Ta replacing Al (TaAl) in alpha-aluminum(III) oxide (R3̄c, rhombohedral) (charge 0, spin 1, about C3 symmetry, nucleus: Al with 6 O at 1.84 to 1.97 Å, 2.85 Å from the atom with the most spin, mean of 3 alike) was studied in HSE06 (remark: the isotropic part lacks core polarization), where its isotropic ²⁷Al hyperfine coupling a equals 1.00 MHz and its axial ²⁷Al hyperfine coupling b (A∥ = a + 2b) equals 0.69 MHz.

Within r2SCAN on HSE06 geometries, the C–Hf complex (CN–HfAl) in 2H-aluminium nitride (charge -1, spin 1/2, about Cs symmetry, nucleus: Al with 4 N at 1.85 to 1.90 Å, 3.2 Å from the atom with the most spin, mean of 2 alike) (remark: the isotropic part lacks core polarization) is found to have an isotropic ²⁷Al hyperfine coupling a of 22.4 MHz and an axial ²⁷Al hyperfine coupling b (A∥ = a + 2b) of 1.10 MHz.